Simulation summary

Mo2VSi3C6 (P3m1, #156), +2% uniaxial strain along [1-100] | r²SCAN | mean transverse strain ε_trans: -0.510 %
Ni6Sc4SiGe (P-3m1, #164), -1.6% uniaxial strain along [11-20] | r²SCAN | mean transverse strain ε_trans: 0.366 %
NiPtTi2Si2 (R3m, #160), +1.2% uniaxial strain along [11-20] | r²SCAN | mean transverse strain ε_trans: -0.325 %
ilmenite-type ZnTiO3 (R-3), -1% uniaxial strain along [0001] | HSE | mean transverse strain ε_trans: 0.212 %
Ru8Si (I4/mmm, #139), -1.2% uniaxial strain along [110] | r²SCAN | mean transverse strain ε_trans: 0.403 %
K2MnCl4Br2 (I4/mmm), +1.2% uniaxial strain along [001] | GGA-PBEsol | mean transverse strain ε_trans: -0.393 %
Ti2Hf3Se9Te (P3m1, #156), -1.5% uniaxial strain along [11-20] | r2SCAN+D3(BJ) | mean transverse strain ε_trans: 0.290 %
Ga2Cu2ZrHf (P-6m2, #187), -1% uniaxial strain along [0001] | r²SCAN | mean transverse strain ε_trans: 0.317 %
IrAlO4 (I41md), +2% uniaxial strain along [110] | r²SCAN | mean transverse strain ε_trans: -0.760 %
V8Au (I4/mmm), +1% uniaxial strain along [001] | r²SCAN | mean transverse strain ε_trans: -0.331 %
SnCo2Zr2 (P4/mbm, #127), +3% uniaxial strain along [001] | r²SCAN | mean transverse strain ε_trans: -1.080 %
2H-TaS2 (P63/mmc, #194), +1.2% uniaxial strain along [1-100] | r2SCAN+D3(BJ) | mean transverse strain ε_trans: -0.249 %
calcite-type FeBO3, +1% uniaxial strain along [0001] | r²SCAN | mean transverse strain ε_trans: -0.205 %
In2Zr6N (P4/mmm, #123), -0.5% uniaxial strain along [110] | r²SCAN | mean transverse strain ε_trans: 0.187 %
PdIn2Br4Cl2 (I4/mmm), -1% uniaxial strain along [001] | r²SCAN | mean transverse strain ε_trans: 0.332 %
4H-GeC, -3% uniaxial strain along [0001] | r²SCAN | mean transverse strain ε_trans: 0.327 %